Computed values

rev-vdW-DF2 predicts that adsorbed F atom on the bare (111) surface of copper (coverage 1.14 per nm²) has a shortest bond from adsorbate F to surface Cu of 2.08 Å.